Calculated properties

crystal & symmetry & system & functional & remark & result \\
\hline
amorphous In-Ga oxide (In:Ga = 1:1) & - & O atom (bonded to 2 In and 1 Ga; 3.35 Å from the defect) at interstitial H (charge +1; as a hydroxyl; nearest metals In at 2.6 Å, In at 2.7 Å, Ga at 2.8 Å, In at 2.8 Å and Ga at 2.9 Å) & r²SCAN & not checked against measurements; a learned potential made the glass; without the cell's charged background, about 0.2 eV higher per unit of positive charge; with the core hole its sign may differ & O 1s binding energy shift in the initial-state approximation, relative to the O mean in the pristine film -0.03 eV; initial-state O 1s core-level shift (CLS) from the same atom's binding energy in the pristine structure 0.21 eV \\
Pca21-phase HfO2 with silicon on 3.12% of its cation sites and charge-uncompensated vacancies on 3.12% of its O sites & - & stress-free, one Hf31SiO62 SQS, monodomain, 1 = long axis, 3 = polarization direction with fluorite as the nonpolar reference & r²SCAN & not checked against measurements & elastic stiffness coefficient c44 (Voigt notation) 91 GPa; elastic stiffness coefficient c55 (Voigt notation) 86 GPa; elastic stiffness coefficient c66 (Voigt notation) 120 GPa \\
amorphous indium gallium zinc oxide (In:Ga:Zn = 5:1:6 in atomic ratio) with interstitial hydrogen & - & simulation cell of 162 atoms, sample ID 2 & HSE06 + transition-state theory with r2SCAN prefactors & a learned potential made the glass; the activation energy is too high, to judge by measurements & Ea from an Arrhenius fit of the defect diffusivity over 100–400 °C, charge state +1 0.87 eV; log10 of the diffusion pre-exponential factor D0 in cm²/s, charge state +1, 100 to 400 °C -2.5 \\
H interstitial in amorphous Ga-Zn-O (Ga:Zn = 5:1) & - & q = -1, O–H group with O–Ga = 1.88, 2.07 Å and H···O = 1.75 Å to the next O & r²SCAN & a learned potential made the glass; this method's wavenumbers just missed their lab check & harmonic wavenumber of the O–H stretching mode 3272 cm-1; length of the O–H bond 0.989 angstrom; net atomic charge of H from Bader analysis 0.62 e \\
gaseous Bi(SH) & - & name: (sulfanyl)bismuth & ωB97M-V without VV10//ωB97X-D3(BJ) & not checked against measurements & mean static electronic polarisability 10.7 Å3 \\
I/Ir(111) with 7.9 I atoms nm⁻² adsorbed on the originally clean surface & - & reaction HI(g) → I(surface) + 1/2 H2(g), cell area 0.76 nm² & RPBE//r2SCAN+rVV10 & r2SCAN+rVV10 missed its lab check & coverage-averaged reaction energy, 0 → this coverage -0.54 eV \\
Si dangling bond (Ge, O, Si back bonds) near the interface in HfO2/SiO2/Si0.75Ge0.25(001) strained to match Si & - & 0.6 Å below interface 1 on the Si0.75Ge0.25 side, top SiO2/Si0.75Ge0.25(001) interface & HISS & one site in one model; the same calculation in HSE06 failed its lab check on Si and SiC & ε(+1/0) − E_VBM, Si0.75Ge0.25 0.34 eV \\
the gas-phase dissociative ionization e⁻ + CH3CF3 → CH3CF2 + F⁺ + 2 e⁻ & - & parent molecule: 1,1,1-trifluoroethane & PBE0-D3(BJ)//ωB97X-D3(BJ) & - & thermodynamic threshold (T = 0 K) 22.70 eV \\
interstitial O in amorphous Ga-Zn oxide (Ga:Zn = 1:2) & - & at a site where it rests at charge 0 as a peroxide ion, with O bonded to Ga at 1.89 Å, Zn at 2.03 Å, and O bonded to Zn at 2.05 Å, Zn at 2.23 Å, Zn at 2.24 Å, Fermi level at the conduction band minimum, against ½O2 & r²SCAN & a learned potential made the glass; not checked against measurements, and a related check on crystals missed; one site in one model & E_form, charge state 0 0.47 eV; E_form, charge state -2 -1.78 eV \\
amorphous In-Ga-Zn oxide (In:Ga:Zn = 2:1:2) & - & O atom (bonded to 1 In and 3 Zn; 3.73 Å from the defect) at an O vacancy holding two H (charge +2; as one H on metal and a hydroxyl; the missing O was bonded to 2 In and 2 Zn; nearest metals In at 2.2 Å, In at 2.6 Å, Zn at 2.7 Å, Zn at 3.0 Å and In at 3.8 Å) & LAK on r2SCAN geometries & such values missed their lab check; a learned potential made the glass; the structure isn't a minimum in HSE06; the sign means little, as η is near 1 & oxygen-17 quadrupolar coupling C_Q 1.72 MHz \\
amorphous 4:1:1 indium-gallium-zinc oxide & - & O atom (bonded to 3 In; 3.98 Å from the defect) at interstitial H (charge -1; as a hydroxyl; nearest metals In at 2.4 Å, In at 2.4 Å, In at 2.5 Å, In at 2.9 Å and Ga at 3.0 Å) & HSE06 on r2SCAN geometries & such values missed their lab check; a learned potential made the glass; metals trap two of the electrons, and in HSE06 such forms are almost never as stable as charge +1; includes a lasting rearrangement of the glass & oxygen-17 quadrupolar coupling C_Q 4.96 MHz \\
missing O atom near the interface of amorphous HfO2 with amorphous InGaZnO4 & - & 0.1 Å into the amorphous InGaZnO4 from interface 2, total charge 0, reaction: the O vacancy + H2 → 2 H on its cations & r2SCAN + harmonic transition-state theory & one path at one site in one model; only H's modes are counted, with one too many at the saddle; no tunnelling; not checked against measurements & kinetic isotope effect on the reverse rate constant, kH/kD, at 125 °C 1.2; kinetic isotope effect on the reverse rate constant, kH/kD, at 400 °C 1.1 \\
zincblende BP & - & Si_i center, atoms exchanged with reservoirs of the pure elements & r2SCAN with HSE06 band edges & a lower state may be missing; not checked against measurements & formation energy with the Fermi level at midgap 8.54 eV; ground-state defect charge for EF − EV = Eg/2 0.00 e \\
AsGa2Rh5 & No. 55 & c < a < b setting & r²SCAN & - & unit-cell edge length a 5.453 angstrom; lattice constant b 10.186 angstrom; cell parameter along the c axis 4.017 angstrom \\
clean monoclinic ZrO2(-111) slab & - & surface Zr atom (bonded to 7 O, and to F of the adsorbate; 1.4 Å below the adsorbate-free surface's top heavy atom) beside reacted hexafluorobutadiene (split into C4F4 (on O and Zr) and 2 × F (on Zr)), at a coverage of 0.75/nm² & PBEsol ΔSCF on r2SCAN+rVV10 geometries & its lab check passed, but had no case like this; other products may be lower; less sure for a transition metal in a compound & XPS chemical shift of Zr 3d5/2 from the substrate component -0.13 eV \\
a-SiO2 functionalized with OH at 4.1 groups/nm² & - & F atom (in BF2; bonded to B; one of 2 alike) of reacted BF3 (split into BF2 (on O) and F (on Si)), at a coverage of 0.69/nm² & PBEsol ΔSCF on r2SCAN+rVV10 geometries & not checked against measurements; one small patch, and a learned potential made the glass; the surface is metastable, as it has a lower form; other products may be lower & F 1s binding energy minus that of F bonded to B in gaseous BF3 -1.73 eV \\
the gas-phase ion-pair formation e⁻ + RhH(CO) → Rh(CO)⁺ + H⁻ + e⁻ & - & - & B2GP-PLYP-D3(BJ)//ωB97X-D3(BJ) & not checked against measurements & thermodynamic threshold (T = 0 K) 10.20 eV \\
CuAl2 & I4/mcm & W on Al's site & r²SCAN & not checked against measurements & ΔEf relative to the most stable W site (Cu-rich limit set by E_f = 0 for a native defect) 0.00 eV; ΔEf relative to the most stable W site (Al-rich limit set by E_f = 0 for a native defect) 0.22 eV; ΔEf relative to the most stable W site (midpoint chemical potentials) 0.00 eV \\
free pair of neutral argon and calcium atoms & - & head-on approach along the lowest potential curve found, at the stated c.m. energy & scalar-relativistic CCSD(T) & not checked against measurements & apsis of the collision at 1000 eV 0.4675 angstrom; apsis of the collision at 3000 eV 0.3033 angstrom \\
gas-phase dissociative ionization e⁻ + Mo(O)EtCl → Mo(O)Et⁺ (rearranged) + Cl + 2 e⁻ & - & - & PBE0-D3(BJ)//ωB97X-D3(BJ) & not checked against measurements; a ground state's spin is unsure & thermodynamic threshold (T = 0 K) 11.83 eV \\
amorphous InGaZnO4 (cooled at 3 K/ps) & - & In atom (with a share of the trapped electrons; neighbours O at 2.07, 2.15, 2.25 and 2.35 Å; nearest metal In at 2.80 Å; 2.66 Å from the defect) at interstitial H (charge -1; as a hydroxyl; nearest metals Ga at 2.4 Å, Ga at 2.5 Å, Zn at 2.5 Å, Ga at 2.6 Å and In at 2.7 Å) & HSE06 on r2SCAN geometries & such values missed their lab check, which had only other elements; a learned potential made the glass; metals trap two of the electrons, and in HSE06 such forms are almost never as stable as charge +1; includes a lasting rearrangement of the glass; the sign means little, as η is near 1 & ¹¹⁵In quadrupolar coupling constant C_Q -266 MHz; electric field gradient asymmetry parameter 0.87 \\
Ge-Ge bond cleavage by H3PO4 in the germanium cluster model Ge(GeH3)(OH)2-GeH3 in water & - & plus 3 explicit H2O, etchant conc. 1 M, proceeding directly with no adduct on a path other than the lowest found & LC-ωPBE-D3(BJ)/SMD//B3LYP-D4 & this method missed its lab check; ωB97M-V's barriers for Ge and SiGe are far above those from measured etch rates & Gibbs free energy barrier at 25 °C (largest rise from the reactants or any preceding minimum) 157.3 kJ/mol \\
MgO & No. 225 & P_O center, charge +1, spin 1, about D3d symmetry, nucleus: O with 6 Mg at 2.08 to 2.10 Å, 5.95 Å from the atom with the most spin, mean of 6 alike & r2SCAN on HSE06 geometries & in a test radical the isotropic part was over 25% off the all-electron value & a_iso(¹⁷O) -0.59 MHz; anisotropic ¹⁷O hyperfine coupling constant b (A∥ = a + 2b) -0.38 MHz \\
isolated neutral Ca–Ca diatomic system & - & spin-polarized (unrestricted), lowest state found & scalar-relativistic r2SCAN & - & net number of unpaired spins at a separation of 0.2 Å 2; net number of unpaired spins at a separation of 0.25 Å 2; net number of unpaired spins at a separation of 0.3 Å 0.00; net number of unpaired spins at a separation of 0.35 Å 2; net number of unpaired spins at a separation of 0.4 Å 2; net number of unpaired spins at a separation of 0.45 Å 2 \\
free pair of neutral nickel and xenon atoms & - & spin-polarized (unrestricted), lowest state found & scalar-relativistic PBE0 & unlike r2SCAN's & net number of unpaired spins at a separation of 0.4 Å 2 \\
C-doped m-Hf0.5Zr0.5O2 (P21/c), 12.5 cat% C & - & stress-free, Hf14Zr14C4O64 SQS supercell, one configuration & HSE & not checked against measurements & theoretical energy band gap (counting any defect levels) 4.46 eV \\
gas-phase ligand exchange SiH2Cl2 + SiH2Cl2 → SiHCl3 + SiH3Cl & - & - & PBE0-D3(BJ)//ωB97X-D3(BJ) & not checked against measurements & ΔH_rxn at 298 K 0.0 kJ/mol \\
orthorhombic GePt & - & DFT-r2SCAN optimised structure, b0 < a0 < c0 & GGA-PBEsol & - & a-axis ρ₀λ figure of merit in the constant-mean-free-path approximation 19.5 ×10⁻¹⁶ Ω m²; resistivity–mean free path product for transport along b, constant-λ approximation 15.9 ×10⁻¹⁶ Ω m²; product of bulk resistivity and electron mean free path for current along c, with constant mean free path 20.4 ×10⁻¹⁶ Ω m²; ρ·λ (constant-MFP model, with ρ taken as 3/Tr σ) 18.4 ×10⁻¹⁶ Ω m² \\
the gas-phase dissociative electron attachment e⁻ + IrO2I → IrO2 + I⁻ & - & - & CCSD(T)//ωB97X-D3(BJ) & not checked against measurements; some of this molecule's thresholds have a large triples correction & thermodynamic threshold (T = 0 K) -0.38 eV \\
amorphous Ga2O3 & - & O atom (bonded to 3 Ga; 3.77 Å from the defect) at an O vacancy holding one H (charge +1; as H on metal; the missing O was bonded to 3 Ga; nearest metals Ga at 1.8 Å, Ga at 2.0 Å, Ga at 2.9 Å, Ga at 3.0 Å and Ga at 3.4 Å) & LAK on r2SCAN geometries & such values missed their lab check; a learned potential made the glass & oxygen-17 quadrupolar coupling C_Q 4.81 MHz \\
the gas-phase reaction C6H5NH2 + Si(OH)(OSiH3)3 → H2O + Si(OSiH3)3(NHC6H5) & - & second reactant: a molecular model of a lone silanol; surface modeled: silica & transition-state theory with Eckart tunneling on r2SCAN-D4//ωB97X-D3(BJ) & not checked against measurements & log10 k_HPL at 100 °C (k in cm³/molecule/s) -33.1; log10 k_HPL at 200 °C (k in cm³/molecule/s) -29.9; log10 k_HPL at 300 °C (k in cm³/molecule/s) -27.8; log10 k_HPL at 400 °C (k in cm³/molecule/s) -26.3 \\
Si(100)(2×1)-Cl, one Cl atop each dimer atom & - & etch step Cl2(g) → Cl (held as an anion, near the surface but with no covalent bond to it) + Cl (on the site's own Si and its neighbour Si), with the surface's Si-Si (the named bond) parted (the first reaction of Cl2 near the Si-Si dimer bond of (*Si)2(*SiCl)SiCl), cell area 1.18 nm² & r2SCAN+rVV10 & - & Cl···Cl separation in the transition state, a bond that is broken 2.10 angstrom; lower bound on the imaginary frequency of the transition state 85 cm-1 \\